{"compound": "methylated a-SiO₂ (SiOCH model) with 2.8 Si-CH₃ and 1.4 OH per nm²", "system": "reaction O-H* + MoO2Cl2 → O-MoO2Cl* + HCl at a full inhibitor layer of (dimethylamino)trimethylsilane (bound by SiMe3(NMe2) + H* → SiC3H9* + C2H7N; 0.7 per nm²), at a gas pressure of 10 Pa, in a 1.45 nm² simulation cell", "method": "transition-state theory on r²SCAN+rVV10", "remark": "not checked against measurements; one patch of a glass that a learned potential made; the slab may have a lower form; with estimated vibrations", "lg(k_des/s⁻¹) for gaseous product desorption, T = 400 °C": 13.0, "log10 of the reactive sticking coefficient at 400 °C": -8.8}
{"compound": "a-TiO₂ with a surface OH coverage of 4.1 per nm²", "system": "reaction C6H6N* + H* → aniline at a full inhibitor layer of aniline (bound by aniline + OH* → C6H6N* + H2O; 2.7 per nm²), supercell area of 1.46 nm²", "method": "transition-state theory on r²SCAN+rVV10", "remark": "this method missed its lab check on layers' densities and losses; one patch of a glass that a learned potential made", "lg(k_des/s⁻¹) for gaseous product desorption, T = 250 °C": 5.7}